Simulation summary

r2SCAN on r2SCAN+rVV10 geometries gives a (-201) slab in vacuum with 4 cation layers cleaved from bulk θ-Al₂O₃ (space group C2/m) (indexed with a = 11.8 Å, b = 2.9 Å, c = 5.6 Å, no adsorbates) (remark: not checked against measurements) an energy of the crystal that it was cut from relative to the bulk α (corundum, R-3c) phase of 54.6 meV per cation.